{"formula": "Y3Pd4In2", "sg": "C2/m, monoclinic", "xc": "r2SCAN", "states at the Fermi level [per eV per atom]": 0.59}
{"formula": "ZrTi3Zn8", "sg": "P3m1", "xc": "r2SCAN", "states at the Fermi level [per eV per atom]": 0.49}
{"formula": "V2CrRh5", "sg": "Pbam, orthorhombic", "xc": "r2SCAN", "states at the Fermi level [per eV per atom]": 0.53}
{"formula": "PuPtIn", "sg": "P-62m, hexagonal", "xc": "r2SCAN", "states at the Fermi level [per eV per atom]": 0.96}
{"formula": "Ti2Ta4C3Sb3", "sg": "C2/c, monoclinic", "xc": "r2SCAN", "states at the Fermi level [per eV per atom]": 0.26}
{"formula": "Ca2LaYSe4", "sg": "P2/m", "xc": "r²SCAN+rVV10", "states at the Fermi level [per eV per atom]": 0.40}
{"formula": "VFe2Zn", "sg": "P4/mmm, tetragonal", "xc": "r2SCAN", "states at the Fermi level [per eV per atom]": 0.51}
{"formula": "La4IrPt", "sg": "C2/m", "xc": "r2SCAN", "states at the Fermi level [per eV per atom]": 0.94}
{"formula": "MnRhPdGe", "sg": "I-4m2", "xc": "r2SCAN", "states at the Fermi level [per eV per atom]": 0.37}
{"formula": "Sc2PtGe2", "sg": "C2/m, monoclinic", "xc": "r2SCAN", "states at the Fermi level [per eV per atom]": 0.64}
{"formula": "Pd5AlSb", "sg": "P4/mmm, tetragonal", "xc": "r2SCAN", "states at the Fermi level [per eV per atom]": 0.15}
{"formula": "Sc6AsP2Te3", "sg": "C2/m, monoclinic", "xc": "r2SCAN", "states at the Fermi level [per eV per atom]": 0.46}